When a sheet of monoclinic hafnium zirconium tantalum selenide HfZrTa2Se8 [C2/m, #12] (2 layers) is calculated with rVV10, the density of electronic states g(E) within roughly 0.2 eV on either side of the Fermi level is 0.403 states/eV per atom.
When Mn substituting for Nb in NbW3Mo2C3 [P3m1] (1 in 4) is calculated with r²SCAN+rVV10, the density of electronic states g(E) within roughly 0.4 eV on either side of the Fermi level is 0.448 states/eV per atom.
We ran r²SCAN+SOC on a hexagonal titanium copper telluride Ti6CuTe2(10-10) slab [P-62m, #189] (12.2 Å film) (remark: doubtful: it includes the strain energy of another functional's geometry) and found that its E_surf is 1.41 J/m^2.
When orthorhombic Mg2ZnS2Te [Cmc21, #36] is calculated with PET-MAD-S 1.6+D3(BJ) (machine-learned potential), the bulk elastic modulus is 56 GPa.
When the (10-10) face of rhombohedral BaIrGa2 intermetallic [R-3m, #166] (12.3 Å film) is calculated with r2SCAN, the mean NN distance is 2.693 Å, the distance between the top and bottom atomic planes of the slab is 11.33 Å and the minimum nearest-neighbour distance is 2.352 Å.
When Ru substituting for Re in KReBr6 [R-3] (1 in 4) is calculated with PBEsol (remark: doubtful), the density of electronic states g(E) within roughly 0.4 eV on either side of the Fermi level is 0.637 states/eV per atom, the total magnetic moment per cell is 5.411 μB and the largest on-site spin moment is 1.366 μB.
When monoclinic ordered In1.5Ga2.5C3 [Pm, #6] is calculated with PET-MAD-S 1.6 (machine-learned potential), the V/N is 14.5 Å3/atom.
We ran PET-MAD-S 1.6 (machine-learned potential) on a hexagonal hafnium gold zinc nitride Hf4AuZnN2(11-20) slab [P-6m2, #187] (4.8 Å film) and found that its E_surf is 1.95 J/m^2.
When the (001) face of orthorhombic ScTiNi intermetallic [Pnma, #62] (11.0 Å film) is calculated with HSE06, the calculated E_gap is 0.00 eV.
When Mo replacing Ta (Mo_Ta) in monoclinic barium metatantalate (BaTa2O6) [C2/m, #12] (1 in 12) is calculated with SOGGA, the total magnetic moment per cell is 1 μB and the largest on-site spin moment is 0.746 μB.
When La3Y5Bi4As2Te2 [Cm] is calculated with r2SCAN, the density of electronic states g(E) within roughly 0.4 eV on either side of the Fermi level is 0.319 states/eV per atom and the energy relative to the composition-weighted average of La4Bi2AsTe and Y4Bi2AsTe in their P2/m forms is 22.97 meV/atom.
We ran optPBE-vdW on a tetragonal lanthanum cobalt germanide LaCoGe3(100) slab [I4mm, #107] (8.6 Å film) and found that its density of electronic states g(E) within roughly 0.2 eV on either side of the Fermi level is 0.602 states/eV per atom.
We ran r2SCAN on the (110) face of tetragonal Co2Pt intermetallic [I4/mmm, #139] (3.7 Å film) and found that its electron work function is 4.98 eV.
We ran AM05 on cubic NbRuCu4 intermetallic [F-43m, #216] (remark: doubtful: it includes the strain energy of another functional's geometry) and found that its heat of formation is 0.00 eV per atom.
We ran HSE06 on the (10-10) face of hexagonal Mn5Ni intermetallic [P-62m, #189] (3.7 Å film) (remark: doubtful: it includes the strain energy of another functional's geometry) and found that its E_surf is 3.29 J/m^2.
When the (100) face of tetragonal Ti4CrGa3 intermetallic [I4/mmm, #139] (6.4 Å film) is calculated with PBEsol, the E_surf is 1.97 J/m^2.